Simulation summary

According to DFT (r2SCAN), an O atom (bonded to 1 In and 2 Ga; 3.01 Å from the defect) at an O vacancy holding two H (charge +2; as one H on metal and a hydroxyl; the missing O was bonded to 3 In and 1 Zn; nearest metals In at 1.8 Å, Zn at 2.0 Å, In at 2.4 Å, In at 2.6 Å and Ga at 3.5 Å) in non-crystalline InGaZnO4 (remark: such values missed their lab check; a learned potential made the glass; includes a lasting rearrangement of the glass) has a C_Q (e²qQ/h) of ¹⁷O of 5.51 MHz and an EFG asymmetry parameter η of 0.44.